* Cd2Zn2S3Se in Cm: MACE-MPA-0 (machine-learned potential) E_f -0.70 eV/atom
* CaInF6 in Fm-3m: PBEsol (remark: without LO-TO splitting) highest phonon wavenumber at q = 0 (without LO–TO splitting) 526 cm^-1
* La6PtSe5 in C2/m, (010) surface, 19.1 Å film: vdW-DF3-opt1 (remark: doubtful: it includes the strain energy of another functional's geometry) E_surf 1.04 J m⁻²
* (0001)-oriented TaW2Mo2 surface in R-3m, 13.7 Å film: HSE03 theoretical energy gap 0.00 eV